First-principles data

Ba2TiS4 (Pnma), (001) surface, ending in Ba over 2 S, from the bulk band edges
functional: HSE06
IP: 5.2 eV

CsCuBr3 (C2221), (011) surface, ending in half a plane of Br over CuBr, from the bulk band edges
functional: HSE06
IP: 7.0 eV

InGa7As8 (F-43m), (100) surface, ending in half a plane of Ga over 4 As, from the bulk band edges
functional: r²SCAN
IP: 4.8 eV

NbGa4O8(20-1) (No. 12), terminated by O over Ga, from the bulk band edges
functional: HSE06
IP: 6.4 eV

Na3AlS3 (P21/c), (10-2) surface, ending in Na over Na, from the bulk band edges
functional: HSE06
IP: 5.2 eV

CaCO3 (calcium carbonate) (No. 2), (001) facet, terminated by O over O and CaC, from the bulk band edges
functional: HSE06
IP: 7.5 eV

orthorhombic perovskite potassium cadmium trifluoride(010), terminated by F over Cd, from the bulk band edges
functional: r²SCAN
IP: 6.9 eV

B-type Sc2O3 (C2/m), (100) surface, ending in half a plane of O over ScO, from the bulk band edges
functional: r²SCAN
IP: 7.1 eV

rocksalt yttrium(III) nitride(110) (No. 225), terminated by YN over YN, from the bulk band edges
functional: HSE06
IP: 3.5 eV

Rb2O2 (dirubidium peroxide) (No. 71), (011) facet, terminated by Rb over O, from the bulk band edges
functional: HSE06
remark: The ionisation energy lies outside the usual range, so it may be wrong
IP: 2.5 eV

ordered Sr0.75Ca0.25SnO3(010) (No. 6), terminated by SrCaO2 over O, from the bulk band edges
functional: r²SCAN
IP: 4.8 eV

SnHfBa2O6(100) (No. 225), terminated by HfSnO4 over Ba2O2, from the bulk band edges
functional: r²SCAN
IP: 6.0 eV

N-diniobium pentoxide(20-1), terminated by O (out of NbO) over Nb (out of NbO2), 2 O (out of NbO2), Nb (out of NbO) and 2 O, from the bulk band edges
functional: r²SCAN
IP: 6.3 eV
measured: Nb2O5 (phase not stated): ionisation energy = 7.79 eV

CsN3O4 (caesium dinitramide) (No. 29), (110) facet, terminated by Cs over O and Cs, from the bulk band edges
functional: r²SCAN
IP: 6.3 eV

BaTi6O13 (barium hexatitanate) (No. 2), (111) facet, terminated by O over 2 O and Ti, from the bulk band edges
functional: r²SCAN
IP: 7.1 eV

stibivanite-2O (VSb2O5), (011) facet, terminated by O over Sb, O and VO, from the bulk band edges
functional: r2SCAN+U
IP: 5.5 eV